Calculated properties

Within r2SCAN, α-cristobalite SiO2 (P41212, no. 92) is found to have a percent change of axes for 1 percent of volume (a) of 0.29 and a percent change of axes for 1 percent of volume (c) of 0.41.
Within r2SCAN, NaP4N7 (C2/c, no. 15) is found to have a percent change of axes for 1 percent of volume (a) of 0.41, a percent change of axes for 1 percent of volume (b) of 0.35 and a percent change of axes for 1 percent of volume (c) of 0.21.